Computed values

crystal	case	theory	remark	result
amorphous Ga-Zn oxide (Ga:Zn = 1:1)	nearest metal to an H on metal at interstitial H (charge -1)	HSE06 ΔSCF on r2SCAN geometries	not checked against measurements; a learned potential made the glass; some sites include a lasting rearrangement of the glass; most sites probably have a lower form	1σ spread of the Ga 2p core-level binding-energy shift over 9 sites where that atom is Ga 0.21 eV
a-Ga-Zn-O (cation ratio Ga:Zn = 5:1)	metal with a share of the trapped electrons at interstitial H (charge -1; with two electrons trapped on metals)	HSE06 ΔSCF on r2SCAN geometries	not checked against measurements; a learned potential made the glass; some sites may ionize in a larger cell; some sites aren't minima in HSE06; most sites include a lasting rearrangement of the glass	1σ spread of the Ga 2p core-level binding-energy shift over 57 sites where that atom is Ga 0.31 eV